Relaxed structures from a DFT study of these cases:
- a 2-atom Ag cluster on β-Si3N4(10-10) with 4.5 NH2 and 4.5 NH per nm²
- a single Ag adatom on β-Si3N4(10-10) with 4.5 NH2 and 4.5 NH per nm²
- a 3-atom Ag cluster on β-Si3N4(10-10) with 4.5 NH2 and 4.5 NH per nm²
- a 4-atom Ag cluster on β-Si3N4(10-10) with 4.5 NH2 and 4.5 NH per nm²
- a 5-atom Ag cluster on β-Si3N4(10-10) with 4.5 NH2 and 4.5 NH per nm²
- a 6-atom Ag cluster on β-Si3N4(10-10) with 4.5 NH2 and 4.5 NH per nm²

They can include metastable forms and reference structures, such as a clean host or a free molecule. Learned potentials proposed many of the starting structures, and made any amorphous part.

A slab (Ag3H30N54Si36, net moment 1 μB), relaxed in PBEsol with the first 48 atoms held:
123
Lattice="11.5584 0 0 -1.5723 11.451 0 0 0 27.6" pbc="T T F"
H 10.956 0.417 2
H 8.768 2.326 2
H 6.58 4.234 2
H 4.391 6.142 2
H 2.203 8.051 2
H 0.014 9.96 2
H 4.838 0.961 3.159
H 2.649 2.87 3.159
H 0.461 4.778 3.159
H 9.831 6.686 3.159
H 7.642 8.595 3.159
H 5.454 10.504 3.159
Si 10.872 0.317 3.477
Si 8.683 2.225 3.477
Si 6.495 4.134 3.477
Si 4.306 6.042 3.477
Si 2.118 7.951 3.477
Si -0.071 9.859 3.477
N 5.232 0.477 3.956
N 9.247 0.663 3.975
N 3.044 2.386 3.956
N 7.058 2.571 3.975
N 0.855 4.294 3.956
N 4.87 4.48 3.975
N 10.225 6.203 3.956
N 2.681 6.388 3.975
N 8.037 8.111 3.956
N 0.493 8.297 3.975
N 5.848 10.02 3.956
N 9.863 10.205 3.975
N 0.355 1.511 4.179
N 9.725 3.42 4.179
N 7.536 5.328 4.179
N 5.348 7.237 4.179
N 3.159 9.145 4.179
N 0.971 11.054 4.179
Si 1.998 1.186 4.629
Si -0.19 3.095 4.629
Si 9.18 5.004 4.629
Si 6.991 6.912 4.629
Si 4.803 8.82 4.629
Si 2.614 10.729 4.629
Si 6.138 1.516 4.997
Si 3.95 3.425 4.997
Si 1.761 5.333 4.997
Si -0.427 7.242 4.997
Si 8.943 9.15 4.997
Si 6.754 11.059 4.997
N 7.261 0.6 5.941
N 5.072 2.509 5.95
N 7.87 10.137 5.945
N 2.885 4.417 5.957
N 0.694 6.324 5.955
N 10.059 8.23 5.957
N 2.099 1.296 6.364
N -0.09 3.196 6.365
N 9.281 5.096 6.364
N 7.09 6.994 6.359
N 4.93 8.944 6.366
N 2.733 10.847 6.369
Si 3.221 0.375 7.315
Si 1.038 2.286 7.329
Si 10.414 4.191 7.329
Si 8.233 6.1 7.323
Si 6.049 8.008 7.318
Si 3.858 9.913 7.325
Si 7.399 0.749 7.662
Si 5.207 2.671 7.672
Si 3.011 4.566 7.689
Si 0.819 6.475 7.688
Si 10.185 8.381 7.692
Si 8.008 10.282 7.671
N 9.03 0.416 8.111
N 6.847 2.323 8.13
N 4.659 4.237 8.169
N 2.458 6.14 8.171
N 0.267 8.056 8.165
N 9.639 9.967 8.162
N 4.186 1.422 8.324
N 1.998 3.322 8.318
N -0.207 5.245 8.31
N 9.141 7.169 8.311
N 6.937 9.1 8.291
N 0.148 1.274 8.431
N 9.531 3.176 8.444
N 7.349 5.073 8.422
N 5.145 6.985 8.39
N 2.953 8.885 8.379
N 0.769 10.81 8.409
N 4.693 11.064 8.366
H 5.473 0.242 8.675
Si 10.059 1.577 8.889
Si 7.88 3.492 8.886
Si 5.718 5.431 8.881
Si 3.518 7.318 8.887
Si 1.331 9.224 8.889
Si -0.865 11.135 8.898
H 3.682 1.715 9.164
H 1.583 3.521 9.229
H -0.559 5.384 9.256
H 8.866 7.222 9.298
H 6.982 8.895 9.304
Ag 5.457 10.579 10.434
N 9.859 1.231 10.555
N 7.572 3.318 10.585
N 5.665 5.367 10.63
N 3.472 7.083 10.6
N 1.294 8.963 10.598
N -0.909 10.833 10.602
H 9.079 0.627 10.863
H 7.52 2.347 10.907
H 6.082 4.479 10.962
H 4.712 5.566 10.981
H 2.54 7.324 10.969
H 0.378 9.239 10.983
H 9.708 10.975 10.987
H 4.165 7.666 11.094
H 2.026 9.469 11.105
H -0.258 11.402 11.147
H 8.185 3.841 11.214
H 10.209 1.825 11.303
Ag 6.824 7.105 11.391
Ag 7.049 9.55 12.178

A slab (Ag3H30N54Si36, net moment 1 μB), relaxed in rev-vdW-DF2 with the first 48 atoms held:
123
Lattice="11.5584 0 0 -1.5723 11.451 0 0 0 27.6" pbc="T T F"
H 10.956 0.417 2
H 8.768 2.326 2
H 6.58 4.234 2
H 4.391 6.142 2
H 2.203 8.051 2
H 0.014 9.96 2
H 4.838 0.961 3.159
H 2.649 2.87 3.159
H 0.461 4.778 3.159
H 9.831 6.686 3.159
H 7.642 8.595 3.159
H 5.454 10.504 3.159
Si 10.872 0.317 3.477
Si 8.683 2.225 3.477
Si 6.495 4.134 3.477
Si 4.306 6.042 3.477
Si 2.118 7.951 3.477
Si -0.071 9.859 3.477
N 5.232 0.477 3.956
N 9.247 0.663 3.975
N 3.044 2.386 3.956
N 7.058 2.571 3.975
N 0.855 4.294 3.956
N 4.87 4.48 3.975
N 10.225 6.203 3.956
N 2.681 6.388 3.975
N 8.037 8.111 3.956
N 0.493 8.297 3.975
N 5.848 10.02 3.956
N 9.863 10.205 3.975
N 0.355 1.511 4.179
N 9.725 3.42 4.179
N 7.536 5.328 4.179
N 5.348 7.237 4.179
N 3.159 9.145 4.179
N 0.971 11.054 4.179
Si 1.998 1.186 4.629
Si -0.19 3.095 4.629
Si 9.18 5.004 4.629
Si 6.991 6.912 4.629
Si 4.803 8.82 4.629
Si 2.614 10.729 4.629
Si 6.138 1.516 4.997
Si 3.95 3.425 4.997
Si 1.761 5.333 4.997
Si -0.427 7.242 4.997
Si 8.943 9.15 4.997
Si 6.754 11.059 4.997
N 7.259 0.598 5.945
N 5.07 2.507 5.954
N 2.884 4.415 5.96
N 0.691 6.322 5.959
N 10.056 8.228 5.961
N 7.869 10.136 5.95
N 2.097 1.293 6.368
N -0.09 3.196 6.368
N 9.279 5.095 6.367
N 7.086 6.99 6.365
N 4.923 8.936 6.371
N 2.727 10.842 6.374
Si 3.218 0.372 7.326
Si 1.037 2.284 7.336
Si 10.412 4.19 7.334
Si 8.229 6.096 7.332
Si 6.044 8.005 7.328
Si 3.853 9.907 7.333
Si 7.398 0.748 7.669
Si 5.204 2.671 7.681
Si 3.012 4.568 7.697
Si 0.818 6.478 7.696
Si 10.184 8.383 7.7
Si 8.006 10.284 7.68
N 9.028 0.417 8.131
N 6.845 2.322 8.14
N 4.661 4.241 8.177
N 2.46 6.145 8.176
N 0.267 8.059 8.173
N 9.638 9.969 8.173
N 4.173 1.43 8.333
N 1.991 3.329 8.328
N -0.211 5.248 8.32
N 9.139 7.169 8.318
N 6.937 9.098 8.297
N 0.15 1.274 8.442
N 9.53 3.175 8.448
N 7.35 5.072 8.441
N 5.15 6.989 8.42
N 2.956 8.888 8.407
N 0.769 10.811 8.429
N 4.701 11.053 8.371
H 5.496 0.208 8.724
Si 10.062 1.579 8.904
Si 7.882 3.488 8.899
Si 5.718 5.428 8.905
Si 3.518 7.316 8.908
Si 1.329 9.224 8.91
Si -0.866 11.136 8.917
H 3.677 1.715 9.18
H 1.574 3.533 9.236
H -0.564 5.389 9.267
H 8.893 7.202 9.312
H 6.961 8.912 9.307
N 9.887 1.25 10.578
N 7.59 3.287 10.601
N 3.462 7.057 10.621
N 1.285 8.945 10.619
Ag 5.387 10.588 10.556
N -0.916 10.826 10.621
N 5.679 5.35 10.657
H 9.102 0.688 10.924
H 7.484 2.319 10.911
H 6.088 4.464 10.991
H 4.736 5.538 11.026
H 2.527 7.247 10.998
H 0.37 9.186 11.017
H 9.708 10.947 11.019
H 4.132 7.636 11.142
H 2.011 9.437 11.148
H 8.234 3.766 11.235
H -0.26 11.377 11.179
H 10.288 1.84 11.303
Ag 6.943 7.07 11.463
Ag 7.033 9.546 12.306

A slab (Ag4H30N54Si36), relaxed in r2SCAN+rVV10 with the first 48 atoms held:
124
Lattice="11.5584 0 0 -1.5723 11.451 0 0 0 27.6" pbc="T T F"
H 10.956 0.417 2
H 8.768 2.326 2
H 6.58 4.234 2
H 4.391 6.142 2
H 2.203 8.051 2
H 0.014 9.96 2
H 4.838 0.961 3.159
H 2.649 2.87 3.159
H 0.461 4.778 3.159
H 9.831 6.686 3.159
H 7.642 8.595 3.159
H 5.454 10.504 3.159
Si 10.872 0.317 3.477
Si 8.683 2.225 3.477
Si 6.495 4.134 3.477
Si 4.306 6.042 3.477
Si 2.118 7.951 3.477
Si -0.071 9.859 3.477
N 5.232 0.477 3.956
N 9.247 0.663 3.975
N 3.044 2.386 3.956
N 7.058 2.571 3.975
N 0.855 4.294 3.956
N 4.87 4.48 3.975
N 10.225 6.203 3.956
N 2.681 6.388 3.975
N 8.037 8.111 3.956
N 0.493 8.297 3.975
N 5.848 10.02 3.956
N 9.863 10.205 3.975
N 0.355 1.511 4.179
N 9.725 3.42 4.179
N 7.536 5.328 4.179
N 5.348 7.237 4.179
N 3.159 9.145 4.179
N 0.971 11.054 4.179
Si 1.998 1.186 4.629
Si -0.19 3.095 4.629
Si 9.18 5.004 4.629
Si 6.991 6.912 4.629
Si 4.803 8.82 4.629
Si 2.614 10.729 4.629
Si 6.138 1.516 4.997
Si 3.95 3.425 4.997
Si 1.761 5.333 4.997
Si -0.427 7.242 4.997
Si 8.943 9.15 4.997
Si 6.754 11.059 4.997
N 5.066 2.509 5.947
N 2.875 4.412 5.941
N 0.692 6.327 5.939
N 10.06 8.231 5.946
N 7.262 0.607 5.957
N 7.87 10.149 5.955
N 9.282 5.09 6.349
N 2.124 1.278 6.355
N -0.079 3.177 6.351
N 7.095 6.995 6.357
N 4.915 8.903 6.364
N 2.733 10.814 6.362
Si 3.249 0.37 7.314
Si 1.062 2.277 7.303
Si 10.422 4.189 7.292
Si 8.231 6.089 7.308
Si 6.048 7.997 7.318
Si 3.863 9.911 7.319
Si 7.395 0.747 7.689
Si 5.199 2.65 7.672
Si 3.008 4.557 7.66
Si 0.819 6.464 7.659
Si 10.185 8.359 7.67
Si 8.002 10.284 7.685
N 4.644 4.233 8.134
N 2.467 6.145 8.121
N 0.274 8.041 8.144
N 9.643 9.94 8.144
N 9.039 0.418 8.199
N 6.835 2.326 8.16
N -0.225 5.263 8.248
N 4.165 1.437 8.286
N 1.971 3.35 8.268
N 9.138 7.162 8.275
N 6.952 9.076 8.302
N 4.78 10.982 8.299
N 0.177 1.241 8.38
N 9.527 3.168 8.368
N 7.34 5.072 8.398
N 5.157 6.972 8.414
N 2.967 8.888 8.416
N 0.784 10.799 8.405
Si 3.521 7.303 8.848
Si -0.866 11.114 8.845
Si 10.115 1.622 8.858
Si 7.901 3.496 8.86
Si 5.707 5.383 8.856
Si 1.318 9.214 8.853
H 4.33 1.137 9.235
H 7.193 8.714 9.217
H 5.032 10.607 9.203
H 1.9 3.243 9.274
H -0.247 5.119 9.255
H 9.184 6.964 9.272
N 5.602 5.092 10.55
N -1.126 10.937 10.546
N 10.196 1.678 10.612
N 7.879 3.245 10.572
N 3.346 7.068 10.596
N 1.207 8.96 10.565
H 6.944 3.353 10.947
H 0.36 8.515 10.904
H 10.161 10.015 10.872
H 10.605 0.818 10.977
H 9.281 1.877 11.017
H 4.705 4.91 10.975
H 2.752 7.818 10.962
Ag -0.043 3.455 11.135
H 8.471 3.908 11.07
Ag 1.75 5.435 11.089
H 4.228 7.042 11.093
H 6.225 5.581 11.181
H 1.438 9.736 11.169
H -0.461 11.344 11.189
Ag 10.737 5.972 11.677
Ag 8.794 7.698 11.739

A slab (Ag4H30N54Si36), relaxed in r2SCAN+rVV10 with the first 48 atoms held:
124
Lattice="11.5584 0 0 -1.5723 11.451 0 0 0 27.6" pbc="T T F"
H 10.956 0.417 2
H 8.768 2.326 2
H 6.58 4.234 2
H 4.391 6.142 2
H 2.203 8.051 2
H 0.014 9.96 2
H 4.838 0.961 3.159
H 2.649 2.87 3.159
H 0.461 4.778 3.159
H 9.831 6.686 3.159
H 7.642 8.595 3.159
H 5.454 10.504 3.159
Si 10.872 0.317 3.477
Si 8.683 2.225 3.477
Si 6.495 4.134 3.477
Si 4.306 6.042 3.477
Si 2.118 7.951 3.477
Si -0.071 9.859 3.477
N 5.232 0.477 3.956
N 9.247 0.663 3.975
N 3.044 2.386 3.956
N 7.058 2.571 3.975
N 0.855 4.294 3.956
N 4.87 4.48 3.975
N 10.225 6.203 3.956
N 2.681 6.388 3.975
N 8.037 8.111 3.956
N 0.493 8.297 3.975
N 5.848 10.02 3.956
N 9.863 10.205 3.975
N 0.355 1.511 4.179
N 9.725 3.42 4.179
N 7.536 5.328 4.179
N 5.348 7.237 4.179
N 3.159 9.145 4.179
N 0.971 11.054 4.179
Si 1.998 1.186 4.629
Si -0.19 3.095 4.629
Si 9.18 5.004 4.629
Si 6.991 6.912 4.629
Si 4.803 8.82 4.629
Si 2.614 10.729 4.629
Si 6.138 1.516 4.997
Si 3.95 3.425 4.997
Si 1.761 5.333 4.997
Si -0.427 7.242 4.997
Si 8.943 9.15 4.997
Si 6.754 11.059 4.997
N 7.255 0.605 5.942
N 5.069 2.505 5.937
N 2.874 4.414 5.95
N 10.054 8.233 5.949
N 7.867 10.141 5.945
N 0.69 6.326 5.954
N 2.09 1.257 6.349
N -0.085 3.168 6.354
N 9.296 5.081 6.359
N 7.113 6.992 6.36
N 4.933 8.917 6.367
N 2.75 10.836 6.361
Si 3.218 0.346 7.298
Si 1.037 2.252 7.31
Si 10.42 4.163 7.313
Si 8.232 6.068 7.314
Si 6.046 7.977 7.309
Si 3.848 9.902 7.316
Si 7.383 0.74 7.662
Si 5.181 2.638 7.656
Si 2.984 4.538 7.679
Si 0.808 6.455 7.687
Si 10.18 8.363 7.678
Si 8.002 10.277 7.666
N 9.009 0.399 8.135
N 6.818 2.305 8.142
N 4.632 4.21 8.129
N 4.15 1.416 8.249
N 2.443 6.114 8.185
N 0.252 8.033 8.16
N 9.623 9.94 8.153
N 1.95 3.324 8.279
N -0.243 5.246 8.3
N 9.118 7.16 8.304
N 6.938 9.07 8.313
N 0.151 1.226 8.389
N 9.532 3.133 8.393
N 7.335 5.029 8.381
N 5.155 6.944 8.382
N 2.956 8.854 8.355
N 0.766 10.768 8.369
N 4.824 10.929 8.355
Si 5.704 5.365 8.839
H 5.491 10.276 8.788
Si 10.082 1.55 8.864
Si 7.899 3.456 8.861
Si 3.519 7.292 8.858
Si 1.332 9.197 8.868
Si -0.858 11.1 8.869
H 7.324 8.612 9.13
H 3.862 1.483 9.222
H -0.025 4.904 9.227
H 9.416 6.763 9.186
H 1.935 3.17 9.287
Ag 5.603 0.319 10.443
N 10.016 1.226 10.551
N 7.815 3.301 10.567
N 5.564 5.106 10.576
N 3.543 7.101 10.578
N 1.311 8.933 10.566
N -0.884 10.816 10.567
H 9.11 1.168 10.991
H 7.122 2.704 11.005
H 4.923 5.793 10.983
H 2.614 7.129 10.984
H 4.076 7.834 11.037
H 0.408 9.168 10.968
H 9.762 11.003 10.967
Ag 4.445 3.205 11.079
H 8.666 3.346 11.104
H 6.458 5.058 11.052
H 2.02 9.465 11.065
H -0.206 11.383 11.075
H 10.681 1.701 11.153
Ag 1.859 2.926 11.887
Ag 3.721 0.936 12.13

A slab (Ag4H30N54Si36), relaxed in r2SCAN+rVV10 with the first 48 atoms held:
124
Lattice="11.5584 0 0 -1.5723 11.451 0 0 0 27.6" pbc="T T F"
H 10.956 0.417 2
H 8.768 2.326 2
H 6.58 4.234 2
H 4.391 6.142 2
H 2.203 8.051 2
H 0.014 9.96 2
H 4.838 0.961 3.159
H 2.649 2.87 3.159
H 0.461 4.778 3.159
H 9.831 6.686 3.159
H 7.642 8.595 3.159
H 5.454 10.504 3.159
Si 10.872 0.317 3.477
Si 8.683 2.225 3.477
Si 6.495 4.134 3.477
Si 4.306 6.042 3.477
Si 2.118 7.951 3.477
Si -0.071 9.859 3.477
N 5.232 0.477 3.956
N 9.247 0.663 3.975
N 3.044 2.386 3.956
N 7.058 2.571 3.975
N 0.855 4.294 3.956
N 4.87 4.48 3.975
N 10.225 6.203 3.956
N 2.681 6.388 3.975
N 8.037 8.111 3.956
N 0.493 8.297 3.975
N 5.848 10.02 3.956
N 9.863 10.205 3.975
N 0.355 1.511 4.179
N 9.725 3.42 4.179
N 7.536 5.328 4.179
N 5.348 7.237 4.179
N 3.159 9.145 4.179
N 0.971 11.054 4.179
Si 1.998 1.186 4.629
Si -0.19 3.095 4.629
Si 9.18 5.004 4.629
Si 6.991 6.912 4.629
Si 4.803 8.82 4.629
Si 2.614 10.729 4.629
Si 6.138 1.516 4.997
Si 3.95 3.425 4.997
Si 1.761 5.333 4.997
Si -0.427 7.242 4.997
Si 8.943 9.15 4.997
Si 6.754 11.059 4.997
N 2.877 4.412 5.948
N 0.689 6.324 5.939
N 10.062 8.235 5.94
N 7.87 10.141 5.949
N 7.258 0.607 5.956
N 5.074 2.512 5.957
N 2.113 1.28 6.36
N -0.082 3.176 6.35
N 9.289 5.094 6.351
N 7.089 7.001 6.351
N 4.912 8.914 6.36
N 2.725 10.818 6.362
Si 3.244 0.374 7.317
Si 1.055 2.282 7.31
Si 10.428 4.188 7.296
Si 8.232 6.101 7.294
Si 6.042 8.005 7.312
Si 3.858 9.915 7.318
Si 7.392 0.748 7.686
Si 5.209 2.658 7.687
Si 3.007 4.556 7.673
Si 0.82 6.462 7.658
Si 10.192 8.372 7.66
Si 8.002 10.272 7.673
N 2.457 6.14 8.135
N 0.282 8.052 8.118
N 9.647 9.947 8.15
N 9.034 0.401 8.152
N 6.855 2.334 8.197
N 4.648 4.238 8.154
N 4.168 1.442 8.282
N 1.966 3.352 8.282
N -0.218 5.257 8.258
N 9.144 7.174 8.254
N 6.958 9.07 8.296
N 4.776 10.987 8.289
N 0.163 1.263 8.403
N 9.54 3.16 8.376
N 7.334 5.087 8.373
N 5.149 6.991 8.404
N 2.968 8.889 8.418
N 0.771 10.803 8.409
Si 10.074 1.59 8.846
Si 1.325 9.221 8.845
Si 7.924 3.54 8.859
Si 5.706 5.409 8.856
Si 3.51 7.297 8.857
Si -0.876 11.136 8.855
H 7.156 8.737 9.232
H 4.914 10.699 9.247
H 4.166 1.268 9.275
H 1.783 3.339 9.278
H -0.196 5.076 9.259
H 9.073 7.07 9.264
N 3.358 7.023 10.544
N 9.821 1.476 10.557
N 7.985 3.6 10.615
N 5.672 5.155 10.569
N 1.133 9.007 10.597
N -1.008 10.929 10.565
H 9.836 0.54 10.935
H 2.526 6.604 10.941
H 9.923 10.226 10.937
H 8.348 2.723 10.987
H 7.069 3.831 10.997
H 4.739 5.246 10.953
H 0.647 9.813 10.99
H 10.41 2.077 11.127
H 6.282 5.793 11.078
Ag -0.321 7.278 11.125
H 2.015 8.843 11.066
H 0.643 0.271 11.181
Ag 9.449 5.248 11.185
H 3.96 7.44 11.236
Ag 0.505 4.757 11.701
Ag 8.624 7.785 11.683

A slab (Ag4H30N54Si36), relaxed in r2SCAN+rVV10 with the first 48 atoms held:
124
Lattice="11.5584 0 0 -1.5723 11.451 0 0 0 27.6" pbc="T T F"
H 10.956 0.417 2
H 8.768 2.326 2
H 6.58 4.234 2
H 4.391 6.142 2
H 2.203 8.051 2
H 0.014 9.96 2
H 4.838 0.961 3.159
H 2.649 2.87 3.159
H 0.461 4.778 3.159
H 9.831 6.686 3.159
H 7.642 8.595 3.159
H 5.454 10.504 3.159
Si 10.872 0.317 3.477
Si 8.683 2.225 3.477
Si 6.495 4.134 3.477
Si 4.306 6.042 3.477
Si 2.118 7.951 3.477
Si -0.071 9.859 3.477
N 5.232 0.477 3.956
N 9.247 0.663 3.975
N 3.044 2.386 3.956
N 7.058 2.571 3.975
N 0.855 4.294 3.956
N 4.87 4.48 3.975
N 10.225 6.203 3.956
N 2.681 6.388 3.975
N 8.037 8.111 3.956
N 0.493 8.297 3.975
N 5.848 10.02 3.956
N 9.863 10.205 3.975
N 0.355 1.511 4.179
N 9.725 3.42 4.179
N 7.536 5.328 4.179
N 5.348 7.237 4.179
N 3.159 9.145 4.179
N 0.971 11.054 4.179
Si 1.998 1.186 4.629
Si -0.19 3.095 4.629
Si 9.18 5.004 4.629
Si 6.991 6.912 4.629
Si 4.803 8.82 4.629
Si 2.614 10.729 4.629
Si 6.138 1.516 4.997
Si 3.95 3.425 4.997
Si 1.761 5.333 4.997
Si -0.427 7.242 4.997
Si 8.943 9.15 4.997
Si 6.754 11.059 4.997
N 7.254 0.596 5.949
N 5.068 2.507 5.94
N 2.879 4.417 5.94
N 0.689 6.324 5.949
N 10.063 8.241 5.957
N 7.879 10.145 5.956
N 2.105 1.277 6.352
N -0.093 3.184 6.351
N 9.29 5.098 6.36
N 7.1 7.003 6.361
N 4.917 8.916 6.36
N 2.72 10.81 6.351
Si 3.245 0.372 7.296
Si 1.05 2.286 7.296
Si 10.421 4.19 7.311
Si 8.233 6.098 7.317
Si 6.046 8.008 7.317
Si 3.857 9.916 7.311
Si 7.381 0.739 7.674
Si 5.198 2.646 7.66
Si 3.011 4.555 7.66
Si 0.823 6.456 7.674
Si 10.197 8.382 7.687
Si 8.013 10.289 7.685
N 9.022 0.418 8.148
N 4.659 4.236 8.114
N 6.835 2.322 8.15
N 2.467 6.131 8.151
N 0.281 8.036 8.153
N 9.659 9.969 8.198
N 4.161 1.439 8.258
N 1.964 3.356 8.255
N -0.222 5.254 8.295
N 9.152 7.17 8.287
N 6.972 9.075 8.281
N 4.768 10.985 8.285
N 0.149 1.273 8.378
N 9.529 3.174 8.405
N 7.34 5.072 8.407
N 5.146 6.987 8.409
N 2.966 8.898 8.404
N 0.784 10.797 8.377
Si 10.076 1.589 8.848
Si 5.698 5.406 8.847
Si 1.319 9.226 8.848
Si 7.891 3.489 8.86
Si 3.5 7.32 8.861
Si -0.832 11.175 8.86
H -0.036 4.931 9.237
H 4.164 1.274 9.261
H 1.879 3.264 9.265
H 9.26 6.904 9.255
H 6.949 8.916 9.277
H 4.542 11.008 9.271
N 10.009 1.31 10.556
N 7.73 3.322 10.567
N 5.513 5.181 10.594
N 3.363 7.122 10.566
N 1.065 9.115 10.559
N -0.767 11.236 10.616
H 9.079 1.213 10.939
H 1.095 8.178 10.935
H 11.448 0.016 10.998
H 7.071 2.658 10.957
H 6.391 4.902 11.024
H 5.106 6.005 11.028
H 2.78 6.389 10.952
H -0.403 10.36 10.989
H 10.54 1.962 11.126
Ag 4.038 3.48 11.118
H 1.656 9.718 11.124
Ag 2.26 1.442 11.184
H 8.515 3.478 11.177
H 3.445 7.909 11.189
Ag 4.878 0.957 11.694
Ag 1.423 3.97 11.687

A slab (Ag4H30N54Si36), relaxed in r2SCAN+rVV10 with the first 48 atoms held:
124
Lattice="11.5584 0 0 -1.5723 11.451 0 0 0 27.6" pbc="T T F"
H 10.956 0.417 2
H 8.768 2.326 2
H 6.58 4.234 2
H 4.391 6.142 2
H 2.203 8.051 2
H 0.014 9.96 2
H 4.838 0.961 3.159
H 2.649 2.87 3.159
H 0.461 4.778 3.159
H 9.831 6.686 3.159
H 7.642 8.595 3.159
H 5.454 10.504 3.159
Si 10.872 0.317 3.477
Si 8.683 2.225 3.477
Si 6.495 4.134 3.477
Si 4.306 6.042 3.477
Si 2.118 7.951 3.477
Si -0.071 9.859 3.477
N 5.232 0.477 3.956
N 9.247 0.663 3.975
N 3.044 2.386 3.956
N 7.058 2.571 3.975
N 0.855 4.294 3.956
N 4.87 4.48 3.975
N 10.225 6.203 3.956
N 2.681 6.388 3.975
N 8.037 8.111 3.956
N 0.493 8.297 3.975
N 5.848 10.02 3.956
N 9.863 10.205 3.975
N 0.355 1.511 4.179
N 9.725 3.42 4.179
N 7.536 5.328 4.179
N 5.348 7.237 4.179
N 3.159 9.145 4.179
N 0.971 11.054 4.179
Si 1.998 1.186 4.629
Si -0.19 3.095 4.629
Si 9.18 5.004 4.629
Si 6.991 6.912 4.629
Si 4.803 8.82 4.629
Si 2.614 10.729 4.629
Si 6.138 1.516 4.997
Si 3.95 3.425 4.997
Si 1.761 5.333 4.997
Si -0.427 7.242 4.997
Si 8.943 9.15 4.997
Si 6.754 11.059 4.997
N 5.07 2.509 5.95
N 2.881 4.422 5.932
N 0.684 6.316 5.938
N 10.058 8.23 5.939
N 7.256 0.607 5.958
N 7.867 10.141 5.951
N 2.117 1.272 6.364
N -0.066 3.197 6.36
N 9.278 5.086 6.352
N 7.086 6.998 6.353
N 4.908 8.905 6.363
N 2.725 10.807 6.364
Si 3.231 0.342 7.313
Si 1.035 2.265 7.308
Si 10.413 4.184 7.307
Si 8.218 6.09 7.301
Si 6.034 7.992 7.317
Si 3.848 9.894 7.324
Si 7.389 0.737 7.693
Si 5.215 2.646 7.673
Si 3.004 4.553 7.651
Si 0.812 6.451 7.659
Si 10.184 8.353 7.663
Si 7.997 10.267 7.68
N 4.634 4.217 8.123
N 2.452 6.122 8.114
N 0.276 8.033 8.12
N 9.638 9.927 8.143
N 9.023 0.392 8.175
N 6.84 2.32 8.2
N 4.144 1.437 8.305
N 2.05 3.264 8.317
N -0.192 5.22 8.267
N 9.137 7.153 8.262
N 6.939 9.069 8.3
N 4.747 10.987 8.302
N 0.138 1.237 8.368
N 9.514 3.155 8.366
N 7.305 5.077 8.373
N 5.136 6.975 8.409
N 2.95 8.872 8.415
N 0.755 10.787 8.405
H 2.758 2.593 8.665
Si 10.065 1.595 8.868
Si 7.906 3.536 8.876
Si 5.674 5.388 8.852
Si 3.49 7.284 8.86
Si 1.3 9.211 8.861
Si -0.899 11.121 8.858
H 4.476 1.009 9.16
H 7.17 8.715 9.219
H 5.003 10.616 9.207
H -0.298 5.157 9.279
H 9.195 6.954 9.266
Ag 1.524 3.675 10.545
N 5.544 5.074 10.541
N -1.164 10.987 10.545
N 9.861 1.559 10.58
N 7.952 3.609 10.621
N 3.233 7.085 10.551
N 1.082 9.018 10.598
H 4.625 4.828 10.887
H 2.736 6.253 10.867
H 10.077 0.651 10.973
H 8.386 2.772 11.013
H 7.027 3.783 11.006
H 1.851 8.446 10.962
H -1.264 10.073 10.968
H 10.46 2.24 11.052
H 1.026 9.89 11.109
H 0.808 0.208 11.187
Ag 9.233 5.449 11.195
H 5.994 5.715 11.184
H 3.96 7.332 11.206
Ag -0.656 7.49 11.17
Ag 0.18 5.103 12.173
